DFT results

- Au2 Ba1 Ca1 Sb2 (No. 164): DFT-HSE06 calculated band gap 0.00 eV
- Cd3MgS3Se (R3m): DFT-PBEsol hole mass (harmonic mean over directions) 0.368 m_e, shear modulus (Hill average) 16.89 GPa, Young's modulus (Hill average) 46.16 GPa, elastic constant C11 85.49 GPa, elastic constant C12 46.12 GPa
- Ga1 In3 Mg2 O8 (No. 166), -2.4% biaxial strain in the (11-20) plane: DFT (LDA) calculated band gap 2.02 eV
- Cd4 Mg2 Se7 Zn1 (No. 160): DFT-HSE06 calculated band gap 1.88 eV
- Al1 B2 Ga1 N4 (No. 160): MACE-MPA-0 (machine-learned potential) shear modulus (Hill average) 123.7 GPa, Young's modulus (Hill average) 319.2 GPa, elastic constant C11 426.4 GPa, elastic constant C12 187.0 GPa, elastic constant C13 114.4 GPa, elastic constant C33 603.0 GPa
- O12 Pb3 Sr4 Zr1 (No. 2), -0.8% biaxial strain in the (010) plane: r2SCAN+SOC energy relative to the unstrained cell 1.343 meV/atom, mean in-plane stress, positive in tension -1.875 GPa
- α-PbO2-type GeO2 (Pbcn), +3% shear strain between [010] and [100]: r2SCAN+D3(BJ)-ATM energy relative to the unstrained cell 4.601 meV/atom, shear stress 5.395 GPa
- Ca2 Ge2 Ni1 Rh1 (No. 115): DFT-PBEsol bulk modulus 63 GPa
- tellurium disulfide (No. 166): PET-OMAD-S+D3(BJ) (machine-learned potential) (remark: doubtful: it relaxed to a cell whose proportions differ from the given one's by over 8%) lowest optical phonon at the zone centre (negative if imaginary) 115.3 cm⁻¹
- ordered Mo0.25W0.75O3 (No. 8): DFT-r2SCAN (remark: doubtful) mean electron mass 0.43 m_e
- Al5 Ga2 In1 N8 (No. 6): HSE06+BSE refractive index at 589 nm with excitons 2.358
- Al2 As1 Ga1 P2 (No. 156), at 1.5 GPa: DFT-PBEsol (remark: without LO-TO splitting) top optical phonon 441 cm-1